Computed values

SCAN+rVV10 gives a substitutional chlorine atom in orthorhombic black phosphorus (substituted fraction x = 1/24) (remark: doubtful: it includes the strain energy of another functional's geometry) a ΔE_sub of 1.92 eV.
HSE06 hybrid DFT predicts that FrNa2AsS4 [I-42m] has an a of 7.237 Å, a c of 8.997 Å, a calculated density of 3.328 g/cm^3, a mean nearest-neighbor separation of 2.516 Å and a minimum distance between any two atoms of 2.170 Å.
HSE06 hybrid DFT predicts that a hafnium atom occupying a tantalum lattice site in TiTaMo2 [P4/mmm] (substituted fraction x = 1/8) has an average DOS within approximately ±0.4 eV of the Fermi level of 1.070 states/eV per atom.
SevenNet-l3i5 (machine-learned potential) predicts that a (100)-oriented surface of TiTa [P4/nmm] (thickness t = 11.4 Å) has a γ_surf of 1.76 J m⁻².
TM predicts that neutral gold on the palladium site (next to 3 Au, 4 Pd and 5 Pt) in Pt3Pd4Au [C2/m] (32-atom simulation cell, with respect to the elemental phases) (remark: doubtful: it includes the strain energy of another functional's geometry) has a formation energy E_f of 0.06 eV.
DFT (PBEsol) gives a lanthanum atom occupying a barium lattice site in BaMgAu2Al2 [P-3m1] (substituted fraction x = 1/9) (remark: doubtful) a ΔE_sub of -0.14 eV.
r2SCAN+D3(BJ)-ATM gives a sheet of BiSb2GaTe6 [Cm] (1 layer) an electron affinity of 4.41 eV.
DFT (PBEsol) gives a neutral gallium vacancy (next to 8 Ga and 4 Mg) in ordered Mg0.5Zn0.5Ga3 [P4/mmm] (32-atom simulation cell, with respect to the elemental phases) a formation energy E_f of 0.25 eV.
Stillinger-Weber (force field) gives Cd4ZnSe2Te3 [Imm2] a G_VRH of 23.19 GPa, an E_Hill of 59.97 GPa, a Poisson's ratio ν_H in the Hill approximation of 0.293, a polycrystalline longitudinal elastic wave velocity v_l of 3.696 km s⁻¹, a speed of sound (shear waves, polycrystal) of 2.000 km s⁻¹ and a θ_D from the mean sound velocity of 213.3 K.
r2SCAN meta-GGA gives a (10-10)-oriented surface of SrLa2 [P-3m1] (thickness t = 9.8 Å) a γ_surf of 0.64 J m⁻².
MACE-MPA-0 (machine-learned potential) predicts that AuRhGeS4 [Imma] has a formation energy per atom of -0.27 eV/atom.
SevenNet-0+D3(BJ) (machine-learned potential) gives Cs2BaCd2Se4 [C2/m] a mean atomic volume of 34.5 Å³/atom.
HSE06 hybrid DFT gives ScIn2Ga2N5 [Cm] (remark: doubtful) a harmonic mean of the directional hole effective masses of 0.577 m₀.
PET-MAD-S 1.6 (machine-learned potential) predicts that MgAuZn2 [I-4m2] has a lowest zone-centre optic mode frequency (negative when imaginary) of 93.39 cm-1.
r2SCAN meta-GGA gives Sc3CoIn2 [P4/mmm] (remark: doubtful) a mean atomic volume of 20.3 Å³/atom.
r2SCAN meta-GGA gives a (11-20)-oriented surface of TlCdSbBr6 [P312] (thickness t = 10.7 Å) a γ_surf of 0.14 J m⁻².